formula, symmetry, system, method, remark, result
Si(001)-(2×1)-H surface with SB steps (rebonded), -, "reaction H* + H* → H2(g) (recombinative desorption) at the two atoms of the upper terrace's last dimer (Si-H and Si-H), 4.73 nm² cell", r²SCAN+rVV10, this method missed its lab check on barriers; a bare dimer is flat rather than buckled in some state, activation energy Ea 2.61 eV; activation energy of the reverse reaction starting from the adsorbed products 0.53 eV
the hcp Ru(0001) / 7 atomic planes of Ta-terminated rock-salt TaN(111) / fcc Cu(111) junction, -, "listed from the bottom up, matched at 12:9:13 surface cells, strained by up to 1.4%, each crystal's close-packed rows turned from the last one's by 30° then 14°", RPBE, the same calculation in r2SCAN missed its lab check; an idealized interface; a lower structure may exist, work of adhesion of the interface between the lower Ru and the TaN layer 5.03 J/m2; Wad between the TaN and the upper Cu 3.27 J/m2
clean Ru(0001), -, "N atom (in C10H24N3W; bonded to 2 C and W) of reacted W(NtBu)2(NMe2)2 (split into C10H24N3W (on Ru) and C2H6N (on Ru)), coverage 0.63 per nm²", RPBE ΔSCF on r²SCAN+rVV10 geometries, "its lab check passed, but had no case like this; other products may be lower", N 1s core-level binding energy relative to EF (calibrated against one experimental peak) 398.20 eV
La-substituted wurtzite AlN (16.7% of all cation sites) with neighboring c-plane cation layers filled one by one, -, "stress-free, Al40La8N48 cell", HSE06, this method missed its lab check, calculated energy band gap (counting any defect levels) 2.8 eV
pristine m-HfO2(001), -, "ordered monolayer of the phosphonic acid C6H7O3P (R-PO(OH)2 → RPO3H* + H*, R = phenyl, H* on a surface anion), 3.79 molecules per nm², 2 per cell", rev-vdW-DF2, includes a rearrangement of the surface, mean number of adsorbate–substrate bonds 3 per molecule; average O–Hf bond length (molecule–surface) 2.29 angstrom
amorphous oxide with a metal composition of In:Ga:Zn = 2:2:1, -, "O atom (of a hydroxyl; neighbours Zn at 2.10 Å (which has 5 O), In at 2.23 Å (5 O), Ga at 2.30 Å (4 O); H at 0.970 Å; 0.97 Å from the defect) at interstitial H (charge -1; as a hydroxyl; nearest metals Zn at 2.5 Å, Ga at 2.5 Å, In at 2.7 Å, Ga at 2.8 Å and Ga at 2.8 Å)", LAK on r²SCAN geometries, "such values missed their lab check; a learned potential made the glass; metals trap two of the electrons, and in HSE06 such forms are almost never as stable as charge +1", C_Q(¹⁷O) -5.63 MHz; asymmetry parameter of the nuclear quadrupole interaction 0.66
Al3Ti, I4/mmm, "Mg on Al's site, the 2b Al site, D022 structure", PBEsol + defect scattering theory, not checked against measurements, "average residual resistivity per at.% over crystal directions, dilute limit 2.57 μΩ cm per at.%"
O-covered Cu(111) surface (atomic O adlayer), -, 0.9 nm² cell, rev-vdW-DF2, "the surface itself rearranges; may be far too high, as forms that rebuild the surface were set aside", "work function of the adsorbate-covered surface at 12.2 per nm² 6.77 eV; mean Bader partial charge summed over each adsorbate, at 12.2 adsorbates per square nanometer -0.87 e"
tantalum phosphide (TaP), #109, "suspended (112)-oriented film, 0.43 nm in thickness,, 4 atomic layers, unlike faces with the top one Ta-terminated, 300 K, current along [11-1]", PBEsol + non-self-consistent spin-orbit coupling on rescaled r²SCAN geometries, not checked against measurements; very sensitive to the Fermi level, conductance per unit width in the ballistic limit 0.404 G₀/nm; ballistic conductance per unit area 0.0724 ×10¹⁵ S/m²; ballistic conductance per unit area relative to bulk 3.07; conductivity relative to bulk at the same constant relaxation time 2.83
gaseous CrI3, -, name: chromium triiodide, ωB97M-V//ωB97X-D3(BJ), "not checked against measurements; spin-contaminated; probably a little low, as the bonds to iodine come out too short", VDE of the anion 4.52 eV
BBB(ads) → B2(ads) + B(ads) on the Rh(111) surface, -, -, r²SCAN+rVV10//rev-vdW-DF2, not checked against measurements; the slab's lower magnetic state isn't used, ΔEr (each adsorbed species calculated separately) 0.01 eV
an isolated pair of neutral B and Na atoms, -, "lowest electronic state found, classical scattering by the repulsive part of the potential, B striking Na at rest, by laboratory energy", scalar-relativistic r²SCAN, not checked against measurements, nuclear stopping cross-section Sn(E) at E = 147 eV 91.3 eV Å²; nuclear stopping cross-section Sn(E) at E = 441 eV 138 eV Å²; nuclear stopping cross-section Sn(E) at E = 1470 eV 174 eV Å²; nuclear stopping cross-section Sn(E) at E = 4411 eV 168 eV Å²